Within PBEsol, AuCuIn4 (P4/mmm, #123) is found to have a bulk modulus of 72 GPa.

Within PBEsol, Fe13Co2Pt (P4/mmm, #123) is found to have a bulk modulus of 204 GPa.

Within SevenNet-0 (machine-learned potential), Cu2SnP2 (P-3m1, #164) is found to have a bulk modulus of 109 GPa.

Cu2HgGeS3Te (Cm) was studied in PBEsol, where its bulk modulus equals 70 GPa.

HfZrH4S4 (C2/m, #12) was studied in BEEF-vdW, where its bulk modulus equals 18 GPa.

Within HSE06, Pd3Pt3AlIn (C2/m, #12) is found to have a bulk modulus of 197 GPa.

PtPdNi2Si2 (P4mm, #99) was studied in r²SCAN, where its bulk modulus equals 216 GPa.

Within PBE0-1/3, MgIn2S2Te2 (C2, #5) is found to have a bulk modulus of 29 GPa.